## Zr4Zn3In (P4/mmm)
SevenNet-0 (machine-learned potential) results
B0: 89 GPa